DFT results

At the GGA-PBEsol level, Co2Fe2Mn [C2/m] (remark: doubtful) shows an atomic volume of 10.3 A^3/atom. At the vdW-DF level, Y2SiS [I41/amd] shows an atomic volume of 24.0 A^3/atom. At the HSE03 level, perovskite CuRbF3 [I4/mcm] shows an atomic volume of 15.1 A^3/atom. According to MACE-MPA-0 (machine-learned potential), CuMoTiHf [P4mm] has an atomic volume of 16.5 A^3/atom. At the HSE level, NiV3 [Pm-3n] shows an atomic volume of 12.3 A^3/atom. At the r²SCAN level, Sn4Rh5CoSc4 [Pm] shows an atomic volume of 17.9 A^3/atom. According to SevenNet-0 (machine-learned potential), Ce4S5O3 [P-43m] has an atomic volume of 19.7 A^3/atom. At the GGA-PBEsol level, SnCdPb2Te4 [R3m] shows an atomic volume of 31.1 A^3/atom.